Formula; Symmetry; Theory; Volume [Å³/atom]
AgLaO₂; P2/c; HSE06; 18.3
Sr₂Ag₂PBi; P3m1; PET-MAD-S 1.6 (machine-learned potential); 26.8